DFT results

MS-PBEl gives Al2B4AsP5 (No. 8) (remark: doubtful: it includes the strain energy of another functional's geometry) an energy of mixing from AlB2As3 and AlB2P3 in the P3m1 structure of -1.253 meV/atom.
MS-PBEl gives Al2B4As3P3 (No. 8) (remark: doubtful: it includes the strain energy of another functional's geometry) an energy of mixing from AlB2As3 and AlB2P3 in the P3m1 structure of 8.495 meV/atom.